crystal	system	theory	remark	initial-state contribution to the Ga 1s binding energy shift from the average over Ga atoms in the defect-free film [eV]	initial-state Ga 1s core-level binding energy shift relative to the same atom in the defect-free structure [eV]
amorphous InGaZnO4 quenched at 3 K/ps	Ga atom (bonded to 4 O; to 5 O without the defect; 3.43 Å from the defect) at an O vacancy holding one H (charge +1; as H on metal; the missing O was bonded to 1 In, 1 Ga and 1 Zn; nearest metals In at 1.7 Å, Ga at 2.1 Å, Zn at 2.2 Å, Zn at 2.8 Å and Ga at 3.0 Å)	DFT (r2SCAN)	not checked against measurements; a learned potential made the glass; without the cell's charged background, about 0.2 eV higher per unit of positive charge; with the core hole its sign may differ	0.21	0.14